Relaxed structures from a DFT study of these cases:
- C on Si's site with added H near the interface of SiO2 on 4H-SiC(11-20)
- C on Si's site near the interface of SiO2 on 4H-SiC(11-20)

They can include metastable forms and reference structures, such as a clean host or a free molecule. Learned potentials proposed many of the starting structures, and made any amorphous part.

A periodic cell (C81H5O57Si105, charge -1), relaxed in r2SCAN:
248
Lattice="10.6618 0 0 0 10.0772 0 0.455 0.5969 26.1351" pbc="T T T"
C 8.093 2.114 0.517
Si 2.796 0.155 0.625
C 2.81 2.078 0.583
C 6.409 9.518 0.614
Si 8.11 0.211 0.714
Si 4.56 5.187 0.72
C 4.542 7.077 0.661
C 10.042 7.222 0.737
Si 6.334 7.623 0.663
Si 1.005 2.631 0.762
Si 6.318 2.723 0.766
C 0.921 4.529 0.771
C 6.325 4.596 0.809
Si 9.909 5.352 0.777
C 1.079 9.514 0.759
Si 1.167 7.668 0.889
Si 9.008 2.728 2.135
Si 5.438 0.148 2.165
Si 0.116 0.169 2.229
Si 3.684 2.667 2.187
C 3.672 4.55 2.236
C 7.26 7.105 2.218
Si 9.037 7.769 2.235
C 3.665 9.615 2.196
C 9.004 9.656 2.226
C 5.449 2.036 2.252
C 0.107 2.053 2.255
C 9.015 4.619 2.253
Si 1.899 5.159 2.288
Si 7.237 5.221 2.305
Si 3.709 7.71 2.256
C 1.972 7.03 2.37
C 2.781 2.056 3.738
C 8.12 2.083 3.711
C 6.347 9.611 3.723
Si 2.791 0.164 3.755
Si 8.118 0.19 3.762
Si 0.999 2.677 3.796
Si 6.338 2.678 3.783
C 1.004 4.559 3.813
C 6.334 4.568 3.803
Si 4.563 5.195 3.785
Si 9.896 5.208 3.796
C 4.6 7.096 3.776
C 9.904 7.111 3.779
Si 1.025 7.715 3.829
Si 6.369 7.728 3.769
C 1.017 9.606 3.765
Si 0.123 0.164 5.318
Si 5.455 0.161 5.293
C 0.116 2.055 5.323
C 5.45 2.054 5.31
Si 3.671 2.679 5.299
Si 9.002 2.688 5.29
C 3.671 4.569 5.314
C 9.001 4.574 5.303
Si 1.897 5.198 5.346
Si 7.226 5.2 5.333
C 1.911 7.095 5.35
C 7.242 7.098 5.308
Si 3.689 7.719 5.318
Si 9.014 7.727 5.322
C 3.678 9.609 5.295
C 9.004 9.618 5.298
Si 2.788 0.164 6.848
C 2.781 2.058 6.835
C 8.113 2.054 6.825
Si 9.889 5.197 6.841
C 4.573 7.096 6.847
C 9.904 7.095 6.85
C 6.343 9.606 6.834
Si 8.12 0.161 6.851
Si 1.002 2.684 6.873
Si 6.336 2.679 6.858
C 1.003 4.571 6.871
C 6.331 4.568 6.854
Si 4.558 5.2 6.862
Si 1.016 7.721 6.88
Si 6.351 7.718 6.854
C 1.011 9.612 6.855
C 9.003 4.566 8.336
C 5.441 2.054 8.389
C 10.779 2.064 8.414
Si 3.666 2.686 8.386
Si 8.994 2.678 8.385
C 3.65 4.574 8.387
Si 1.882 5.205 8.424
Si 7.224 5.191 8.396
C 1.907 7.103 8.409
C 7.242 7.091 8.382
Si 3.683 7.723 8.39
Si 9.022 7.709 8.404
C 3.676 9.612 8.385
C 9.014 9.594 8.381
Si 5.455 10.239 8.389
Si 10.784 10.245 8.408
C 8.099 2 9.898
C 2.782 2.067 9.92
Si 6.336 2.683 9.934
C 6.283 4.571 9.905
Si 4.537 5.204 9.931
Si 9.865 5.174 9.912
C 4.579 7.1 9.909
C 9.925 7.08 9.929
Si 6.365 7.714 9.928
C 1.011 9.625 9.946
C 6.339 9.6 9.926
Si 8.124 10.203 9.932
Si 2.788 10.251 9.934
Si 1.002 2.701 9.975
C 1.006 4.585 9.975
Si 1.022 7.728 9.953
C 8.868 4.484 11.22
Si 8.974 2.71 11.414
Si 7.245 5.178 11.415
C 7.285 7.087 11.444
Si 3.71 7.729 11.446
C 5.445 2.08 11.492
C 10.765 2.101 11.533
Si 3.666 2.705 11.455
C 3.665 4.586 11.497
Si 1.881 5.245 11.543
C 1.934 7.133 11.485
Si 9.086 7.64 11.517
C 3.683 9.625 11.475
C 9.03 9.574 11.486
Si 5.453 10.264 11.468
Si 10.785 10.27 11.5
H 9.754 5.045 12.414
C 2.73 2.094 12.945
C 4.674 7.062 12.913
C 8.11 2.07 12.985
Si 6.361 2.712 13.04
C 6.408 4.59 13.014
Si 4.625 5.183 13.02
Si 6.418 7.753 12.951
C 1.016 9.643 13.036
C 6.333 9.647 12.994
Si 8.116 10.246 13.002
Si 2.774 10.276 13.012
Si 1 2.808 13.094
C 10.063 7.007 13.142
Si 1.114 7.764 13.063
C 1.037 4.754 13.199
C 10.233 5.422 13.334
Si 9.049 2.845 14.366
C 9.263 4.75 14.426
Si 7.411 5.343 14.435
Si 3.902 7.717 14.415
Si 3.595 2.639 14.464
C 7.319 7.197 14.499
C 3.757 9.562 14.496
C 9.024 9.585 14.489
Si 10.723 10.26 14.533
C 5.384 2.064 14.574
C 10.742 2.068 14.603
C 3.791 4.538 14.628
C 2.132 7.255 14.579
Si 9.088 7.726 14.579
Si 5.486 10.25 14.583
Si 2.059 5.376 14.688
H 8.523 9.959 15.39
H 2.899 2.131 15.662
O 4.813 7.286 15.746
O 6.579 4.992 15.816
O 3.115 9.532 15.836
O 6.24 9.491 15.844
O 8.439 2.522 15.882
O 5.52 2.706 15.896
O 9.74 6.991 15.947
O 0.609 9.525 15.891
O 0.327 2.486 16.01
Si 5.108 4.315 15.974
O 1.06 5.138 15.959
Si 10.103 5.386 15.965
Si 6.349 7.842 15.963
Si 1.835 8.468 15.977
Si 9.652 2.891 16.914
O 9.634 4.494 17.259
O 4.502 4.674 17.424
O 6.979 7.502 17.432
O 1.714 7.665 17.367
O 9.562 2.096 18.294
Si 7.214 8.124 18.915
Si 4.622 4.306 18.977
Si 1.779 7.819 18.959
O 8.655 8.881 18.977
O 5.915 9.063 19.176
O 4.026 2.849 19.26
O 3.355 8.056 19.252
O 6.176 4.316 19.399
O 0.684 8.94 19.384
O 3.786 10.461 19.614
O 1.444 6.486 19.828
Si 9.321 2.134 19.884
O 3.806 5.346 19.884
Si 4.46 9.045 19.871
Si 9.877 9.233 20
O 7.252 7.074 20.142
Si 3.339 1.773 20.218
O 1.744 1.997 20.219
O 7.782 2.432 20.243
O 9.746 0.695 20.434
O 10.209 3.24 20.66
Si 6.907 3.697 20.701
Si 2.515 5.714 20.776
Si 1.018 2.993 21.267
O 1.798 4.403 21.373
O 7.781 4.867 21.368
O 9.751 8.44 21.395
O 4.632 8.676 21.437
Si 7.215 6.357 21.591
O 3.734 1.817 21.783
O 5.822 3.278 21.8
O 3.056 6.619 22.014
O 5.694 6.377 22.161
Si 4.441 7.381 22.388
Si 5.003 2.219 22.677
O 8.146 7.012 22.737
O 1.006 2.324 22.755
Si 9.007 8.372 22.818
O 5.899 0.927 22.983
O 7.995 9.586 23.127
Si 7.19 0.664 23.922
O 8.073 2.028 23.926
O 4.423 7.888 23.919
O 10.033 3.773 24.039
O 10.147 8.293 23.968
O 4.521 2.885 24.052
Si 0.853 3.137 24.146
O 2.22 4.024 24.329
O 7.584 4.561 24.431
Si 8.638 3.305 24.747
Si 3.626 3.665 25.128
Si 3.96 8.348 25.386
Si 10.3 8.982 25.413
O 6.471 10.468 25.377
O 4.308 5.094 25.529
Si 7.757 5.794 25.503
O 7.437 7.418 25.461
O 0.964 9.958 25.531
O 3.866 9.988 25.483
O 9.143 10.114 25.525
O 0.756 2.451 25.617
H 6.007 2.882 25.735
O 9.369 5.655 25.669
O 2.468 7.743 25.701
H 1.906 5.524 26.038

A periodic cell (C81H5O57Si105, net moment 1 μB), relaxed in r2SCAN:
248
Lattice="10.6618 0 0 0 10.0772 0 0.455 0.5969 26.1351" pbc="T T T"
C 8.093 2.112 0.517
Si 2.796 0.155 0.62
C 2.81 2.077 0.583
C 6.409 9.517 0.611
Si 8.11 0.21 0.71
Si 4.56 5.186 0.716
C 4.542 7.075 0.66
C 10.042 7.22 0.737
Si 6.333 7.622 0.658
Si 1.006 2.629 0.759
Si 6.319 2.722 0.762
C 0.921 4.527 0.772
C 6.325 4.594 0.808
Si 9.91 5.351 0.776
C 1.079 9.512 0.757
Si 1.167 7.667 0.886
Si 9.009 2.726 2.13
Si 5.438 0.146 2.159
Si 0.116 0.168 2.224
Si 3.685 2.665 2.182
C 3.673 4.549 2.236
C 7.26 7.104 2.217
Si 9.037 7.768 2.23
C 3.665 9.613 2.195
C 9.004 9.655 2.226
C 5.45 2.034 2.252
C 0.107 2.052 2.255
C 9.015 4.617 2.257
Si 1.899 5.158 2.284
Si 7.237 5.22 2.301
Si 3.709 7.709 2.25
C 1.972 7.029 2.37
Si 2.791 0.163 3.748
C 2.782 2.055 3.738
C 8.121 2.082 3.713
C 6.347 9.611 3.723
Si 8.118 0.189 3.756
Si 1 2.675 3.79
Si 6.338 2.676 3.777
C 1.004 4.557 3.815
C 6.335 4.567 3.805
Si 4.564 5.194 3.779
Si 9.897 5.207 3.795
C 4.6 7.095 3.776
C 9.904 7.109 3.781
Si 1.025 7.714 3.823
Si 6.369 7.727 3.763
C 1.017 9.604 3.764
Si 0.124 0.162 5.311
Si 5.454 0.16 5.285
C 0.117 2.053 5.324
C 5.451 2.052 5.311
Si 3.672 2.677 5.292
Si 9.004 2.685 5.284
C 3.673 4.568 5.316
C 9.003 4.572 5.313
Si 1.899 5.197 5.339
Si 7.228 5.2 5.327
C 1.911 7.093 5.35
C 7.242 7.097 5.308
Si 3.689 7.718 5.311
Si 9.014 7.726 5.316
C 3.678 9.607 5.294
C 9.004 9.617 5.299
Si 2.789 0.162 6.841
Si 8.12 0.159 6.842
C 2.782 2.056 6.836
C 8.113 2.053 6.827
Si 9.892 5.198 6.842
C 4.574 7.095 6.847
Si 6.35 7.718 6.845
C 6.342 9.606 6.833
Si 1.005 2.681 6.865
Si 6.335 2.676 6.851
C 1.006 4.569 6.874
C 6.333 4.566 6.855
Si 4.56 5.199 6.855
C 9.904 7.094 6.854
Si 1.018 7.72 6.874
C 1.011 9.61 6.855
C 5.442 2.052 8.39
C 10.779 2.061 8.412
Si 3.666 2.681 8.38
Si 8.997 2.67 8.374
C 3.662 4.57 8.392
C 8.998 4.561 8.354
Si 1.894 5.204 8.415
Si 7.221 5.196 8.385
C 1.91 7.101 8.409
C 7.242 7.092 8.382
Si 3.687 7.722 8.384
Si 9.02 7.713 8.394
C 3.676 9.61 8.385
C 9.012 9.597 8.383
Si 5.454 10.236 8.381
Si 10.785 10.243 8.399
C 8.098 2.013 9.9
C 2.78 2.063 9.918
Si 6.326 2.673 9.932
C 6.304 4.564 9.91
Si 4.54 5.203 9.932
Si 9.893 5.186 9.877
C 4.583 7.097 9.911
C 9.926 7.079 9.929
Si 1.029 7.73 9.945
Si 6.364 7.716 9.921
C 1.01 9.623 9.944
C 6.339 9.602 9.928
Si 2.789 10.247 9.929
Si 8.123 10.202 9.928
Si 1.004 2.691 9.965
C 1.01 4.579 9.968
C 8.909 4.495 11.273
Si 8.975 2.655 11.414
Si 7.21 5.19 11.42
C 7.286 7.084 11.449
Si 3.71 7.727 11.444
C 5.438 2.077 11.493
C 10.762 2.091 11.529
Si 3.656 2.699 11.454
C 3.658 4.581 11.499
Si 1.874 5.247 11.529
C 1.933 7.129 11.48
Si 9.08 7.646 11.503
C 3.679 9.622 11.475
C 9.027 9.57 11.487
Si 5.447 10.26 11.467
Si 10.788 10.256 11.496
H 9.456 4.853 12.158
C 2.717 2.088 12.943
C 4.669 7.057 12.914
C 8.104 2.064 12.982
Si 6.349 2.702 13.042
C 6.404 4.585 13.013
Si 4.614 5.18 13.023
Si 6.408 7.752 12.957
C 1.007 9.63 13.034
C 6.326 9.644 12.995
Si 8.108 10.233 13.004
Si 2.768 10.267 13.012
Si 0.987 2.79 13.094
C 10.055 6.965 13.131
Si 1.116 7.754 13.056
C 0.979 4.748 13.168
C 10.266 5.455 13.441
Si 9.043 2.824 14.369
C 9.252 4.741 14.389
Si 7.387 5.343 14.442
Si 3.894 7.71 14.418
Si 3.584 2.628 14.465
C 7.304 7.192 14.502
C 3.747 9.555 14.496
C 9.02 9.569 14.483
Si 10.719 10.243 14.536
C 5.375 2.058 14.573
C 10.733 2.054 14.606
C 3.775 4.529 14.621
C 2.123 7.244 14.574
Si 9.07 7.713 14.578
Si 5.476 10.243 14.588
Si 2.048 5.372 14.685
H 8.518 9.929 15.391
H 2.886 2.119 15.661
O 4.804 7.278 15.745
O 6.565 4.975 15.812
O 3.105 9.52 15.834
O 6.233 9.486 15.843
O 8.423 2.52 15.874
O 5.499 2.697 15.894
O 1.05 5.112 15.949
O 9.729 6.976 15.936
O 0.6 9.508 15.891
O 0.31 2.474 16.01
Si 5.088 4.306 15.987
Si 10.1 5.377 15.963
Si 6.337 7.839 15.978
Si 1.827 8.454 15.987
Si 9.634 2.877 16.921
O 9.607 4.487 17.237
O 4.485 4.668 17.428
O 6.978 7.49 17.431
O 1.704 7.64 17.364
O 9.542 2.095 18.298
Si 7.208 8.114 18.923
Si 4.612 4.297 18.987
Si 1.773 7.804 18.963
O 8.649 8.869 18.972
O 3.348 8.053 19.238
O 5.906 9.05 19.163
O 4.005 2.844 19.259
O 6.171 4.297 19.389
O 0.673 8.924 19.371
O 3.784 10.456 19.606
O 1.441 6.471 19.828
Si 9.311 2.124 19.896
O 3.807 5.347 19.889
Si 4.453 9.038 19.867
Si 9.872 9.219 19.999
O 7.244 7.063 20.144
Si 3.33 1.761 20.22
O 1.733 1.978 20.221
O 7.773 2.418 20.252
O 9.743 0.682 20.427
O 10.205 3.23 20.661
Si 6.897 3.687 20.702
Si 2.513 5.703 20.783
Si 1.014 2.98 21.27
O 1.8 4.387 21.37
O 7.773 4.858 21.365
O 9.746 8.428 21.392
O 4.626 8.665 21.43
Si 7.208 6.347 21.596
O 3.727 1.804 21.784
O 5.805 3.276 21.795
O 3.049 6.612 22.018
O 5.688 6.368 22.164
Si 4.437 7.374 22.388
Si 4.997 2.21 22.676
O 8.142 7.003 22.739
O 1.002 2.314 22.758
Si 9.004 8.363 22.818
O 5.898 0.922 22.978
O 7.994 9.58 23.127
Si 7.188 0.66 23.918
O 8.072 2.024 23.925
O 4.422 7.887 23.916
O 10.032 3.772 24.04
O 10.146 8.286 23.967
O 4.519 2.876 24.054
Si 0.851 3.132 24.146
O 2.217 4.019 24.331
O 7.582 4.558 24.43
Si 8.637 3.302 24.742
Si 3.625 3.662 25.125
Si 3.959 8.347 25.381
Si 10.301 8.979 25.409
O 6.47 10.466 25.375
O 4.307 5.091 25.529
Si 7.757 5.792 25.499
O 7.438 7.416 25.461
O 0.966 9.954 25.53
O 3.866 9.986 25.482
O 9.145 10.111 25.525
O 0.754 2.448 25.619
H 6.005 2.878 25.734
O 9.368 5.65 25.672
O 2.469 7.74 25.702
H 1.905 5.522 26.038

A periodic cell (C81H5O57Si105, charge +1), relaxed in r2SCAN:
248
Lattice="10.6618 0 0 0 10.0772 0 0.455 0.5969 26.1351" pbc="T T T"
C 8.102 2.122 0.522
Si 2.802 0.164 0.617
C 2.818 2.085 0.588
C 6.417 9.527 0.611
Si 8.118 0.22 0.707
Si 4.569 5.195 0.714
C 4.55 7.084 0.655
C 10.048 7.229 0.736
Si 6.341 7.631 0.655
Si 1.015 2.64 0.764
Si 6.329 2.732 0.765
C 0.93 4.536 0.778
C 6.334 4.603 0.814
Si 9.92 5.36 0.782
C 1.085 9.521 0.754
Si 1.173 7.676 0.882
Si 9.019 2.737 2.133
Si 0.124 0.178 2.219
Si 5.447 0.157 2.155
Si 3.696 2.675 2.181
C 3.683 4.559 2.239
C 7.268 7.115 2.217
Si 3.717 7.719 2.243
Si 9.044 7.778 2.226
C 3.674 9.623 2.193
C 9.012 9.665 2.227
C 5.461 2.045 2.257
C 0.117 2.062 2.262
C 9.026 4.628 2.272
Si 1.91 5.169 2.284
Si 7.248 5.231 2.303
C 1.98 7.039 2.369
Si 2.8 0.173 3.742
C 2.794 2.065 3.741
C 8.134 2.095 3.724
C 6.356 9.622 3.723
Si 8.127 0.202 3.753
Si 1.012 2.685 3.79
Si 6.351 2.688 3.779
C 1.016 4.567 3.821
C 6.35 4.578 3.814
Si 4.577 5.205 3.776
Si 9.91 5.22 3.808
C 4.61 7.104 3.773
C 9.913 7.121 3.782
Si 1.034 7.725 3.817
Si 6.377 7.738 3.756
C 1.026 9.615 3.763
Si 0.133 0.173 5.303
Si 5.464 0.172 5.278
C 0.13 2.063 5.329
C 5.466 2.065 5.318
Si 3.687 2.687 5.288
Si 9.019 2.699 5.292
C 3.689 4.577 5.319
C 9.021 4.586 5.348
Si 1.914 5.207 5.336
Si 7.244 5.214 5.333
C 1.921 7.102 5.348
C 7.252 7.11 5.307
Si 3.698 7.728 5.301
Si 9.022 7.74 5.308
C 3.689 9.616 5.291
C 9.013 9.631 5.301
Si 2.799 0.169 6.831
Si 8.127 0.182 6.835
C 2.799 2.063 6.837
C 8.131 2.077 6.848
Si 4.581 5.208 6.85
C 4.583 7.102 6.841
Si 6.357 7.733 6.833
C 6.352 9.621 6.831
Si 1.022 2.687 6.861
Si 6.353 2.691 6.852
C 1.026 4.576 6.88
C 6.359 4.58 6.873
Si 9.916 5.216 6.877
C 9.912 7.112 6.852
Si 1.027 7.731 6.862
C 1.02 9.618 6.851
C 5.466 2.065 8.4
C 10.794 2.066 8.413
Si 3.684 2.68 8.375
Si 9.024 2.698 8.391
C 3.694 4.57 8.396
C 9.033 4.587 8.443
Si 1.915 5.206 8.406
Si 7.258 5.215 8.393
C 1.915 7.101 8.401
C 7.247 7.109 8.379
Si 3.69 7.722 8.367
Si 9.019 7.741 8.37
C 3.685 9.611 8.378
C 9.012 9.629 8.384
Si 5.46 10.249 8.369
Si 10.792 10.25 8.386
C 2.79 2.048 9.911
C 8.142 2.092 9.949
Si 6.353 2.678 9.941
C 6.384 4.568 9.934
Si 4.599 5.194 9.919
C 4.58 7.087 9.898
C 9.92 7.122 9.907
Si 1.032 7.73 9.927
Si 6.346 7.736 9.895
C 1.012 9.618 9.936
C 6.345 9.624 9.917
Si 2.791 10.232 9.914
Si 8.127 10.253 9.92
Si 1.017 2.68 9.954
C 1.028 4.568 9.967
Si 9.934 5.249 9.969
Si 3.679 2.648 11.438
C 7.239 7.11 11.429
Si 3.696 7.692 11.429
Si 9.011 7.717 11.413
C 5.452 2.05 11.485
C 10.783 2.08 11.536
Si 9.015 2.71 11.501
C 3.738 4.534 11.451
Si 1.988 5.176 11.463
Si 7.2 5.234 11.47
C 1.914 7.067 11.46
C 3.673 9.575 11.456
C 9.002 9.599 11.461
Si 5.437 10.237 11.454
Si 10.776 10.237 11.476
C 9.074 4.693 11.633
C 2.77 1.966 12.93
C 9.419 5.396 12.919
C 4.636 7.011 12.905
C 8.076 2.029 12.972
Si 6.325 2.662 13.043
C 6.373 4.555 13.014
Si 4.599 5.133 13.011
C 9.797 6.887 12.961
Si 1.05 7.639 13.015
Si 6.358 7.739 12.953
C 0.962 9.54 13.013
C 6.296 9.619 12.993
Si 2.76 10.168 12.996
Si 8.074 10.211 12.98
Si 1.079 2.673 13.079
C 1.349 4.525 13.078
H 0.339 4.915 13.132
C 9.089 4.716 14.225
Si 9 2.768 14.339
Si 3.85 7.651 14.408
C 8.983 9.524 14.443
Si 3.591 2.553 14.462
Si 7.244 5.314 14.472
C 2.064 7.165 14.539
C 7.219 7.154 14.513
Si 8.976 7.675 14.513
C 3.715 9.486 14.495
Si 10.687 10.188 14.514
C 5.377 2.005 14.588
C 10.719 2.026 14.578
C 3.801 4.458 14.629
Si 2.1 5.279 14.633
Si 5.443 10.193 14.593
H 8.48 9.855 15.362
H 2.877 2.056 15.654
O 4.742 7.218 15.746
O 8.408 2.47 15.842
O 0.967 5.005 15.768
Si 10.048 5.356 15.788
O 9.733 6.954 15.808
O 3.056 9.438 15.82
O 5.498 2.628 15.913
O 6.522 4.924 15.867
O 0.558 9.449 15.866
O 6.184 9.441 15.853
O 0.289 2.397 15.996
Si 5.056 4.226 16.029
Si 6.267 7.797 16.004
Si 1.772 8.376 15.977
Si 9.616 2.854 16.886
O 9.529 4.484 17.048
O 1.642 7.552 17.344
O 4.422 4.6 17.445
O 6.938 7.439 17.432
O 9.531 2.168 18.301
Si 1.734 7.765 18.949
Si 7.172 8.082 18.927
Si 4.579 4.275 19.02
O 8.613 8.836 18.952
O 5.866 9.017 19.136
O 3.307 8.048 19.183
O 3.964 2.834 19.31
O 0.63 8.889 19.327
O 6.146 4.28 19.382
O 3.764 10.441 19.604
O 1.419 6.45 19.843
Si 4.415 9.012 19.846
Si 9.291 2.127 19.902
O 3.791 5.357 19.895
Si 9.839 9.196 19.975
O 1.703 1.935 20.25
O 7.212 7.043 20.152
Si 3.301 1.727 20.253
O 7.752 2.411 20.25
O 9.718 0.666 20.372
O 10.186 3.21 20.692
Si 6.87 3.675 20.703
Si 2.493 5.686 20.8
Si 0.998 2.953 21.292
O 1.795 4.356 21.37
O 7.745 4.843 21.372
O 9.727 8.426 21.38
O 4.59 8.629 21.402
Si 7.189 6.335 21.611
O 3.705 1.758 21.814
O 5.764 3.259 21.778
O 3.027 6.59 22.037
O 5.671 6.356 22.18
Si 4.416 7.358 22.391
Si 4.982 2.192 22.684
O 8.134 7.001 22.737
O 0.995 2.298 22.782
Si 8.999 8.361 22.814
O 5.902 0.916 22.979
O 7.998 9.583 23.127
Si 7.194 0.663 23.918
O 8.074 2.031 23.927
O 4.415 7.899 23.908
O 10.038 3.78 24.046
O 10.146 8.288 23.96
O 4.522 2.872 24.06
Si 0.852 3.133 24.159
O 2.22 4.02 24.336
O 7.587 4.566 24.435
Si 8.641 3.309 24.742
Si 3.631 3.667 25.125
Si 3.963 8.356 25.377
Si 10.306 8.985 25.401
O 6.476 10.473 25.378
O 4.316 5.095 25.53
Si 7.766 5.799 25.503
O 7.449 7.423 25.462
O 0.973 9.959 25.527
O 3.873 9.995 25.48
O 9.152 10.119 25.524
O 0.755 2.455 25.634
H 6.012 2.884 25.74
O 9.375 5.652 25.685
O 2.475 7.745 25.703
H 1.912 5.531 26.042

A periodic cell (C81H5O57Si105, charge -1), relaxed in r2SCAN:
248
Lattice="10.6618 0 0 0 10.0772 0 0.455 0.5969 26.1351" pbc="T T T"
C 8.103 2.116 0.522
Si 2.804 0.156 0.622
C 2.82 2.079 0.585
C 6.418 9.521 0.615
Si 8.119 0.213 0.715
Si 4.569 5.189 0.72
C 4.55 7.078 0.656
C 10.048 7.223 0.737
Si 6.342 7.625 0.662
Si 1.016 2.634 0.768
Si 6.329 2.726 0.77
C 0.931 4.53 0.777
C 6.335 4.598 0.815
Si 9.919 5.353 0.789
C 1.085 9.515 0.756
Si 1.174 7.67 0.888
Si 9.019 2.731 2.143
Si 0.125 0.172 2.227
Si 5.447 0.151 2.164
Si 3.695 2.669 2.188
C 3.683 4.553 2.238
C 7.269 7.109 2.217
Si 9.045 7.772 2.235
C 3.674 9.617 2.193
C 9.013 9.659 2.227
C 5.461 2.039 2.256
C 0.118 2.056 2.26
C 9.026 4.622 2.272
Si 1.909 5.162 2.292
Si 7.247 5.224 2.311
Si 3.718 7.713 2.251
C 1.981 7.033 2.369
C 2.793 2.059 3.738
C 8.133 2.089 3.721
C 6.356 9.616 3.722
Si 2.8 0.167 3.751
Si 8.127 0.196 3.763
Si 1.011 2.68 3.799
Si 6.35 2.683 3.787
C 1.016 4.561 3.819
C 6.349 4.573 3.812
Si 4.577 5.199 3.786
Si 9.909 5.213 3.817
C 4.61 7.099 3.772
C 9.914 7.115 3.782
Si 1.035 7.718 3.827
Si 6.378 7.732 3.767
C 1.026 9.608 3.762
Si 0.133 0.167 5.314
Si 5.464 0.167 5.29
C 0.129 2.058 5.326
C 5.465 2.06 5.315
Si 3.685 2.682 5.298
Si 9.017 2.694 5.303
C 3.687 4.572 5.316
C 9.02 4.581 5.343
Si 1.912 5.2 5.348
Si 7.242 5.207 5.345
C 1.92 7.097 5.346
C 7.252 7.104 5.305
Si 3.698 7.722 5.313
Si 9.022 7.733 5.322
C 3.688 9.611 5.289
C 9.012 9.625 5.3
Si 2.798 0.164 6.842
Si 8.128 0.175 6.849
C 2.797 2.058 6.833
C 8.13 2.07 6.843
C 4.583 7.097 6.839
Si 6.359 7.726 6.847
C 1.019 9.613 6.849
C 6.351 9.616 6.829
Si 1.019 2.683 6.873
Si 6.351 2.689 6.864
C 1.022 4.572 6.876
C 6.359 4.577 6.868
Si 4.581 5.201 6.862
Si 9.909 5.209 6.891
C 9.91 7.107 6.853
Si 1.025 7.724 6.875
C 5.465 2.064 8.394
C 10.793 2.061 8.41
Si 3.685 2.681 8.383
Si 9.02 2.698 8.404
C 3.688 4.567 8.387
C 9.03 4.583 8.431
Si 1.914 5.199 8.418
Si 7.248 5.206 8.421
C 1.912 7.096 8.397
C 7.247 7.103 8.375
Si 3.688 7.717 8.38
Si 9.02 7.728 8.396
C 3.684 9.607 8.373
C 9.011 9.621 8.383
Si 5.459 10.249 8.381
Si 10.79 10.245 8.4
C 2.792 2.043 9.905
C 8.136 2.088 9.938
Si 6.354 2.703 9.95
C 6.365 4.582 9.938
Si 4.604 5.189 9.925
C 4.579 7.086 9.892
C 9.915 7.106 9.921
Si 1.024 7.715 9.941
Si 6.348 7.729 9.907
C 1.012 9.609 9.933
C 6.343 9.621 9.911
Si 2.789 10.228 9.922
Si 8.123 10.26 9.93
Si 1.018 2.68 9.966
C 1.036 4.566 9.956
Si 9.922 5.215 10.001
Si 3.683 2.653 11.442
C 3.726 4.535 11.447
C 7.239 7.118 11.417
Si 3.694 7.686 11.432
C 5.453 2.047 11.476
C 10.792 2.064 11.529
Si 9.029 2.738 11.49
Si 1.973 5.174 11.475
Si 7.284 5.233 11.527
C 1.922 7.064 11.453
Si 9.004 7.724 11.451
C 3.674 9.573 11.451
C 9.001 9.614 11.453
Si 5.438 10.24 11.457
Si 10.777 10.236 11.485
C 9.039 4.642 11.563
C 2.768 1.971 12.924
C 9.149 5.467 12.934
C 4.643 7.012 12.898
Si 6.375 7.734 12.949
C 8.091 2.041 12.972
Si 6.336 2.673 13.038
C 6.356 4.534 13.001
Si 4.612 5.128 13.001
C 9.789 6.928 12.97
Si 1.008 7.607 13.012
C 0.968 9.533 13.009
C 6.299 9.624 12.988
Si 2.753 10.169 12.993
Si 8.082 10.228 12.983
Si 1.071 2.689 13.075
C 1.287 4.545 13.075
H 0.262 4.922 13.084
C 9.091 4.666 14.294
Si 9.014 2.784 14.355
Si 7.339 5.311 14.393
Si 3.851 7.648 14.397
Si 3.597 2.561 14.45
C 2.075 7.162 14.533
C 7.231 7.167 14.505
Si 8.981 7.69 14.491
C 3.72 9.487 14.485
C 8.982 9.545 14.455
Si 10.691 10.188 14.507
C 5.383 2.007 14.581
C 10.735 2.01 14.57
C 3.786 4.462 14.609
Si 2.077 5.277 14.618
Si 5.447 10.197 14.588
H 8.489 9.907 15.366
H 2.89 2.057 15.645
O 4.737 7.231 15.748
O 0.997 5.024 15.808
O 6.494 5.002 15.805
Si 10.053 5.325 15.767
O 9.741 6.937 15.788
O 3.049 9.443 15.81
O 8.44 2.426 15.871
O 5.514 2.66 15.896
Si 1.772 8.369 15.944
O 0.555 9.44 15.866
O 6.179 9.439 15.856
O 0.326 2.395 15.989
Si 5.073 4.265 15.972
Si 6.276 7.785 15.969
Si 9.657 2.854 16.873
O 9.574 4.474 17.084
O 1.661 7.576 17.344
O 4.434 4.603 17.418
O 6.923 7.455 17.436
O 9.596 2.152 18.299
Si 1.739 7.773 18.933
Si 7.17 8.099 18.905
Si 4.589 4.275 18.974
O 8.614 8.853 18.96
O 3.315 8.027 19.216
O 5.872 9.044 19.159
O 4.023 2.813 19.292
O 0.643 8.9 19.345
O 6.147 4.314 19.386
O 3.729 10.427 19.617
O 1.413 6.459 19.837
Si 4.416 9.013 19.85
Si 9.311 2.133 19.879
O 3.772 5.318 19.88
Si 9.845 9.209 19.972
O 7.213 7.068 20.149
Si 3.317 1.741 20.236
O 1.724 1.981 20.238
O 7.767 2.431 20.216
O 9.719 0.676 20.391
O 10.185 3.214 20.704
Si 6.885 3.69 20.681
Si 2.49 5.692 20.781
Si 1.001 2.973 21.29
O 1.777 4.385 21.392
O 7.757 4.857 21.36
O 9.732 8.436 21.381
O 4.599 8.643 21.415
Si 7.194 6.347 21.593
O 3.722 1.777 21.8
O 5.803 3.259 21.78
O 3.038 6.594 22.018
O 5.678 6.36 22.175
Si 4.422 7.362 22.384
Si 4.997 2.204 22.674
O 8.135 7.006 22.732
O 1.007 2.302 22.777
Si 9.001 8.365 22.81
O 5.903 0.92 22.985
O 7.997 9.583 23.13
Si 7.194 0.663 23.923
O 8.078 2.028 23.93
O 4.411 7.889 23.909
O 4.526 2.883 24.049
O 10.041 3.773 24.047
O 10.143 8.288 23.961
Si 0.859 3.131 24.157
O 2.225 4.019 24.336
O 7.594 4.563 24.435
Si 8.645 3.304 24.75
Si 3.635 3.663 25.128
Si 3.964 8.348 25.38
Si 10.305 8.979 25.407
O 6.477 10.47 25.38
O 4.318 5.092 25.53
Si 7.767 5.794 25.508
O 7.449 7.418 25.463
O 0.97 9.955 25.527
O 3.871 9.988 25.479
O 9.15 10.114 25.526
O 0.761 2.45 25.629
H 6.017 2.885 25.738
O 9.377 5.649 25.684
O 2.473 7.742 25.702
H 1.912 5.526 26.043
